## TaS2 (R-3m, no. 166), substitutional sodium on the tantalum site (NaTa), 1 in 8
GAM results
density of states within about 0.4 eV of the Fermi level: 0.387 states/eV per atom

## Cs2MnF2Cl4 (I4/mmm, no. 139), (100) facet, 13.8 Å film
r²SCAN+rVV10 results
net moment: 0.33 μB/atom